Compound  Space group  Method  Wavenumber of the lowest-lying optical phonon at the Brillouin zone centre (negative if imaginary) [cm-1]
VCo2Zn  P4/mmm, #123  HSE06  172.9